AgZn3GaS5 (P1) by the study of doping limits (r2SCAN, against HSE06's band edges) → n-type doping limit below the conduction-band bottom 0.93 eV, p-type doping limit above the valence-band top 0.71 eV
As4GeTe8 (F-43m, No. 216) by the study of doping limits (r2SCAN+rVV10, against HSE06's band edges) → n-type doping limit below the conduction-band bottom -0.32 eV, p-type doping limit above the valence-band top 0.01 eV
15R-zinc(II) sulfide (R3m, No. 160) by the study of doping limits (r2SCAN, against HSE06's band edges) → n-type doping limit below the conduction-band bottom 0.201 eV, p-type doping limit above the valence-band top -0.37 eV
spinel O4Sc2Zn by the study of doping limits (r2SCAN, against HSE06's band edges) → n-type doping limit below the conduction-band bottom 1.11 eV, p-type doping limit above the valence-band top 1.86 eV